{"formula": "Al3C4Zr2", "sg": "P63/mmc, no. 194", "xc": "TPSS", "density of states within about 0.4 eV of the Fermi level [states/eV per atom]": 0.111}
{"formula": "GaTh", "sg": "Pnma, no. 62", "xc": "rVV10+SOC", "density of states within about 0.4 eV of the Fermi level [states/eV per atom]": 0.926}
{"formula": "HfN3VZr", "sg": "P3m1, no. 156", "case": "in the HfZrNbN3 lattice", "xc": "GGA-PBE", "density of states within about 0.4 eV of the Fermi level [states/eV per atom]": 0.527}
{"formula": "Co3Te4", "sg": "Fd-3m, no. 227", "case": "under biaxial strain of +3% in the (001) plane", "xc": "LDA (VWN)", "density of states within about 0.4 eV of the Fermi level [states/eV per atom]": 0.707, "largest spin moment on one atom [μB]": 0.000}